DFT results

r²SCAN run on orthorhombic ordered BaTe0.5Se2.5 [Pmmn] finished: volume per atom = 30 Å^3/atom